Calculated properties

Ba5PdAg (P21/m) was studied in r2SCAN meta-GGA, where its ΔEf equals -0.2 eV atom⁻¹.